First-principles data

When PbZrO3 (lead(II) zirconate) in I4/m, tetragonal is calculated with PBE, the calculated energy gap is 2.31 eV.